Q: What does hybrid DFT (HSE06) give for Ag2SnS2Se (space group Cmc21)?
A: The calculated band gap is 1.07 eV.

Q: What does HLE17 give for Cl4 O2 Rb2 Ru1 (space group I4/mmm)?
A: The calculated band gap is 1.60 eV.